Q: What does HSE06 on r²SCAN geometries give for a Zn atom (with a share of the trapped electrons; neighbours O at 1.89 and 2.01 Å; nearest metal Ga at 2.48 Å; 1.63 Å from the defect) at an O vacancy (charge 0; the missing O was bonded to 1 Ga and 2 Zn; nearest metals Zn at 1.6 Å, Ga at 1.7 Å, Zn at 1.8 Å, Zn at 2.7 Å and Zn at 3.3 Å) in amorphous InGaZnO4 (a-InGaZnO4) (remark: such values missed their lab check; a learned potential made the glass)?
A: The ⁶⁷Zn C_Q is 41.8 MHz and the quadrupole asymmetry parameter η is 0.31.